{"formula": "Pt2SSeTe2", "sg": "P-3m1", "case": "Br substituting for S, 1 in 6", "xc": "PET-MAD-S 1.6 (machine-learned potential)", "remark": "doubtful: it includes the strain energy of another functional's geometry", "substitutional energy [eV]": 0.21}